{"formula": "Ga₂AuPt", "sg": "Pmc2₁", "case": "(110) surface, film thickness 9.3 Å", "xc": "r2SCAN", "work function [eV]": 4.29}